{"compound": "Sc₂AgSn", "space_group": "P4/mmm, No. 123", "method": "r2SCAN", "interband imaginary permittivity ε″ at 3 eV": 12, "interband imaginary permittivity ε″ at 5 eV": 9.3}
{"compound": "Ba₈PdZn₂", "space_group": "C2/m, No. 12", "method": "r2SCAN+rVV10", "mean atomic volume [Å³ per atom]": 50.6}